{"formula": "CaPtInGa", "sg": "C2/m", "xc": "r²SCAN", "V/N [Å3/atom]": 20.9}